Simulation summary

* ZrCp(NMe2)3 adsorbed on a free monolayer of MoS2, coverage 0.72 per nm², intact: r2SCAN+rVV10 closest-contact distance between adsorbate H and surface S atoms not bonded to each other 2.74 angstrom, largest change in Zr–C bond distance upon adsorption -0.052 angstrom, largest change in Zr–N bond distance upon adsorption 0.027 angstrom